Computed values

At the r2SCAN level, Ba2Ru3O10 in C2/m shows a mean bond length at the Ba site for 9-fold coordination of 2.823 Å.